Simulation summary

Q: What does HSE06 give for Ag$_{2}$O$_{4}$SiZn (space group Pc) (+1% [001] uniaxial strain, lateral dimensions fixed)?
A: The softest optical mode frequency at q = 0 (negative if unstable) is 45.69 cm-1.

Task: estimate the HSE06 result for HfSi2O6 (space group Cm) (on the lattice of HfTi2O6).
Answer: calculated E$_{g}$ (direct) 3.992 eV

Q: What does HSE06 give for CaNOY (space group P4/mmm)?
A: The cell length a is 3.418 Å, the lattice constant c is 4.869 Å, the theoretical density is 4.641 g/cm^3 and the average nearest-neighbour interatomic distance is 2.417 Å.

Q: What does MACE-MPA-0 (machine-learned potential) give for Ti2AlO (space group No. 194)?
A: The enthalpy of formation is -1.53 eV atom⁻¹.

Task: estimate the MACE-MPA-0 (machine-learned potential) result for LuN$_{2}$OTa (space group Pmc2$_{1}$) (in the LaTaN$_{2}$O lattice).
Answer: softest optical mode frequency at q = 0 (negative if unstable) 74.78 cm-1

Q: What does SCAN+rVV10 give for BrK$_{2}$O$_{6}$Y (space group Fm-3m)?
A: The calculated E$_{g}$ (direct) is 1.100 eV.

Q: What does PBE0 give for Al$_{3}$As$_{5}$B$_{2}$ (space group Imm2)?
A: The calculated E$_{g}$ (direct) is 2.202 eV.

Q: What does PBEsol give for AuCa$_{2}$Pt (space group P4/mmm)?
A: The enthalpy of formation is -0.79 eV atom⁻¹.

Task: estimate the PET-OMAD-S (machine-learned potential) result for NbPt$_{2}$ (space group I4/mmm) (remark: without LO-TO splitting).
Answer: highest Γ-point phonon frequency 171 cm-1

Task: estimate the r2SCAN result for AgS$_{8}$Sc$_{5}$ (space group F-43m).
Answer: volume per atom 22.1 Å³ per atom

Q: What does PET-OMat-S (machine-learned potential) give for HfSi7 (space group Fm-3m)?
A: The G$_{H}$ is 18.96 GPa, the polycrystalline Young's modulus (Hill) is 53.42 GPa, the elastic stiffness constant C$_{11}$ is 110.3 GPa, the elastic stiffness constant C$_{12}$ is 91.05 GPa, the elastic stiffness constant C$_{44}$ is 29.75 GPa and the VRH Poisson's ratio is 0.409.

Q: What does r2SCAN+D3(BJ) give for B$_{2}$BaGa$_{2}$O$_{7}$ (space group R32) (remark: doubtful)?
A: The hole effective mass m$_{h}$* harmonically averaged over directions is 8.733 m_0.

Task: estimate the r2SCAN result for Sc4PSe3 (space group Pm-3m) (-1% biaxial strain in the (111) plane).
Answer: strain energy 1.885 meV atom⁻¹ and mean in-plane normal stress in the tension-positive convention -1.542 GPa

Q: What does PET-OMAD-S (machine-learned potential) give for In3GaAs4 (space group P-4m2)?
A: The volume per atom is 26.8 Å³ per atom.

Q: What does LDA give for AlInSe$_{3}$ (space group C2/m)?
A: The electron band mass is 0.14 m_0.

Q: What does ωB97X give for FrSe$_{2}$Y (space group R-3m) ([11-20] axis strained uniaxially by +1.6%)?
A: The calculated energy band gap is 7.03 eV.